amorphous InGaZnO4 (cooled at 3 K/ps), O atom (bonded to 1 In, 1 Ga and 2 Zn at 1.94 to 2.20 Å), defect-free, quenched sample 2 | LAK on r²SCAN geometries (remark: such values missed their lab check; a learned potential made the glass) | ¹⁷O NMR quadrupolar coupling parameter C_Q: -1.55 MHz